First-principles data

Within PET-MAD-S 1.6 (machine-learned potential), CdSnSeTe (P4/mmm) (remark: without LO-TO splitting) is found to have an ω_max(Γ) of 108 cm^-1. Within PET-OMat-S (machine-learned potential), Ga5Sc3N8 (P3m1) (remark: without LO-TO splitting) is found to have an ω_max(Γ) of 676 cm^-1. wurtzite cadmium selenide (P6_3mc) (uniaxially strained by +1% along [0001]) was studied in GGA-PBE (remark: without LO-TO splitting), where its ω_max(Γ) equals 172 cm^-1. Within PET-OMat-S (machine-learned potential), GaInAsSb (R3m) (remark: without LO-TO splitting) is found to have an ω_max(Γ) of 206 cm^-1. Within GGA-PBEsol, CsRbAgInI6 (F-43m) (remark: without LO-TO splitting) is found to have an ω_max(Γ) of 143 cm^-1. Within GGA-PBE, Ba2NF (P-3m1) (remark: without LO-TO splitting) is found to have an ω_max(Γ) of 410 cm^-1. Within PET-OMAD-S (machine-learned potential), InSbPAs (Pmm2) (on the lattice of InGaPAs) (remark: without LO-TO splitting) is found to have an ω_max(Γ) of 347 cm^-1. Li2BrI (R3m) was studied in PET-OMat-S (machine-learned potential) (remark: without LO-TO splitting), where its ω_max(Γ) equals 332 cm^-1. Li2Sb2O3Te3 (R3) was studied in MACE-MPA-0 (machine-learned potential) (remark: without LO-TO splitting), where its ω_max(Γ) equals 439 cm^-1. Within SevenNet-0+D3(BJ) (machine-learned potential), SrCaHf2O6 (P4/mmm) (remark: without LO-TO splitting) is found to have an ω_max(Γ) of 818 cm^-1. Within GGA-PBE, Mg2CuGe (F-43m) (remark: without LO-TO splitting) is found to have an ω_max(Γ) of 265 cm^-1. Within SevenNet-0 (machine-learned potential), a sheet of TlI (remark: without LO-TO splitting) is found to have an ω_max(Γ) of 76 cm^-1.